DFT results

When pyrite-type SnO2 (Pa-3) is calculated with G0W0 with the Wannier-Mott model (from r2SCAN) (remark: with the binding by the Wannier-Mott model), the lowest direct excitonic transition energy from G₀W₀ and the Bethe–Salpeter equation is 2.92 eV.
When ScAsO3 (R3m) is calculated with G0W0 with the Bethe-Salpeter equation (from r2SCAN), the lowest direct excitonic transition energy from G₀W₀ and the Bethe–Salpeter equation is 5.97 eV and the computed E_b of the optical-gap exciton is 0.76 eV.